amorphous AlF3, reaction Al* + 3 F* + Zn(C2H5)2(g) → Al vacancy + AlF2(C2H5)(g) + ZnF(C2H5)(g) at a top Al atom (originally bonded to 5 F), 1.39 nm² cell; rev-vdW-DF2//r²SCAN+rVV10 (remark: r2SCAN+rVV10 missed its lab check on which materials etch; one site of one small amorphous model); overall energy of reaction per atom etched: 4.18 eV
ZnO (bulk) (P63mc), etch reaction ZnO(s) + 2 CH3SH(g) → Zn(SCH3)2(g) + H2O(g); r²SCAN+rVV10; overall energy of reaction per atom etched: 1.04 eV
(100) HfF4 surface, reaction Hf* + 4 F* + 4 Al(CH3)3(g) → Hf vacancy + Hf(CH3)4(g) + 4 AlF(CH3)2(g) at a top Hf atom (originally bonded to 6 F), in-plane supercell area: 1.52 nm2; HSE06-D3(BJ)//r²SCAN+rVV10 (remark: r2SCAN+rVV10 missed its lab check on which materials etch); overall energy of reaction per atom etched: 4.42 eV
fluorinated α-Al2O3(0001), with 15.3 F per nm², reaction Al* + 3 F* + 3 Sn(acac)2(g) → Al vacancy + Al(acac)3(g) + 3 SnF(acac)(g) at a top Al atom (originally bonded to 3 O and 3 F), 1.37 nm² cell; ωB97M-V//r²SCAN+rVV10 (remark: r2SCAN+rVV10 missed its lab check on which materials etch); overall energy of reaction per atom etched: 2.89 eV
GaF3 (bulk) (R-3c), etch reaction GaF3(s) + 2 HI(g) → GaFI2(g) + 2 HF(g); RPBE//r²SCAN+rVV10 (remark: only r2SCAN+rVV10 has a lab check's verdict); overall energy of reaction per atom etched: -0.05 eV
HfF4 (bulk) (C2/c), etch reaction HfF4(s) + pyridine(g) → HfF4(py)(g) (py = pyridine); r²SCAN+rVV10; overall energy of reaction per atom etched: 1.53 eV
β-ZrF4 (-111) surface, reaction Zr* + 4 F* + 4 Sn(acac)2(g) → Zr vacancy + Zr(acac)4(g) + 4 SnF(acac)(g) at a top Zr atom (originally bonded to 6 F), in-plane supercell area: 1.80 nm2; rev-vdW-DF2//r²SCAN+rVV10 (remark: r2SCAN+rVV10 missed its lab check on which materials etch); overall energy of reaction per atom etched: 1.42 eV
fivefold site of ScF3(100), reaction Sc* + 3 F* + Zn(C2H5)2(g) → Sc vacancy + ScF2(C2H5)(g) + ZnF(C2H5)(g) at a top Sc atom (originally bonded to 5 F), in-plane supercell area: 1.62 nm2; HSE06-D3(BJ)//r²SCAN+rVV10 (remark: r2SCAN+rVV10 missed its lab check on which materials etch; the vacancy's form may be peculiar to r2SCAN+rVV10); overall energy of reaction per atom etched: 7.11 eV
clean CoO(100) surface, reaction Co* + 2 Hacac(g) → Co vacancy holding 2 H + Co(acac)2(g) at a top Co atom (originally bonded to 5 O), in-plane supercell area: 1.42 nm2; RPBE//r²SCAN+rVV10 (remark: r2SCAN+rVV10 missed its lab check on which materials etch; a structure isn't fully relaxed; another spin state is close in energy); overall energy of reaction per atom etched: -0.74 eV
bulk LaF3 (P-3c1), etch reaction LaF3(s) + 3 C2H6(g) → La(C2H5)3(g) + 3 HF(g); ωB97M-V//r²SCAN+rVV10 (remark: only r2SCAN+rVV10 has a lab check's verdict); overall energy of reaction per atom etched: 13.09 eV